Task: estimate the r2SCAN+SOC result for the (110) surface of W3GeSi5 [I4mm] (6.8 Å film).
Answer: electronic DOS in a window of about ±0.2 eV centered on the Fermi energy 0.598 states/eV per atom

Q: What does r2SCAN give for the (100) Pd₅Au₄Ag₂ surface [P1̄, no. 2] (4.8 Å film) (remark: doubtful)?
A: The electronic DOS in a window of about ±0.2 eV centered on the Fermi energy is 0.722 states/eV per atom.

Task: estimate the optPBE-vdW result for the (100) Ti₄CoCu₃ surface [I4mm, no. 107] (10.7 Å film).
Answer: electronic DOS in a window of about ±0.2 eV centered on the Fermi energy 0.875 states/eV per atom

Task: estimate the HSE06 result for the (112̄0) W₂Al surface [P3̄m1, no. 164] (13.3 Å film).
Answer: electronic DOS in a window of about ±0.2 eV centered on the Fermi energy 0.470 states/eV per atom

Q: What does PBEsol give for the (100) Ti₂NiAl surface [I4/mmm, no. 139] (6.2 Å film)?
A: The electronic DOS in a window of about ±0.2 eV centered on the Fermi energy is 1.246 states/eV per atom.

Q: What does r2SCAN give for the (110) surface of NbWGe4 [C2/m] (12.4 Å film)?
A: The electronic DOS in a window of about ±0.2 eV centered on the Fermi energy is 0.438 states/eV per atom.

Q: What does PBEsol give for the (110) surface of Zr2N [I41/amd] (7.9 Å film)?
A: The electronic DOS in a window of about ±0.2 eV centered on the Fermi energy is 0.749 states/eV per atom.

Task: estimate the r2SCAN result for the (001) Zr₂BN surface [Cmcm, no. 63] (9.5 Å film).
Answer: electronic DOS in a window of about ±0.2 eV centered on the Fermi energy 0.416 states/eV per atom

Q: What does HSE06 give for the (100) surface of YScSb [P4/nmm] (8.6 Å film)?
A: The electronic DOS in a window of about ±0.2 eV centered on the Fermi energy is 0.827 states/eV per atom.

Q: What does HSE06 give for the (010) Ti₂V₃Si₄ surface [P2₁/c, no. 14] (9.6 Å film)?
A: The electronic DOS in a window of about ±0.2 eV centered on the Fermi energy is 0.363 states/eV per atom.

Task: estimate the r2SCAN result for the (10-10) surface of La3Pt2CuIn3 [P-62m] (6.7 Å film) (remark: doubtful).
Answer: electronic DOS in a window of about ±0.2 eV centered on the Fermi energy 0.634 states/eV per atom

Q: What does OFR2 give for TaPt₅ [Cmmm, no. 65]?
A: The electronic DOS in a window of about ±0.2 eV centered on the Fermi energy is 0.736 states/eV per atom.